Computed values

crystal; case; functional; remark; core-electron binding energy shift ΔCEBE of Zn 2p from the Zn mean in the defect-free film [eV]
am-InGaZnO4; "Zn atom (neighbours O at 1.97, 1.99, 2.01, 2.09 and 2.30 Å; nearest metal Ga at 2.95 Å; 2.18 Å from the defect) at interstitial H (charge +1; as a hydroxyl; nearest metals Zn at 2.2 Å, Zn at 2.4 Å, Zn at 2.7 Å, In at 2.7 Å and In at 2.9 Å)"; r2SCAN ΔSCF; "not checked against measurements; a learned potential made the glass; without the cell's charged background, about 0.2 eV higher per unit of positive charge"; 0.10